| Formula | Case | Theory | Remark | Binding energy of occupied level 13 counted down from the HOMO, degenerate levels counted once [eV] | Binding energy of occupied level 14 counted down from the HOMO, degenerate levels counted once [eV] | Binding energy of occupied level 15 counted down from the HOMO, degenerate levels counted once [eV] |
|---|---|---|---|---|---|---|
| gaseous ICl2 | name: iodine dichloride | G0W0@ωB97X-D3(BJ)//ωB97X-D3(BJ) | not checked against measurements | 22.3 | 25.1 | 26.0 |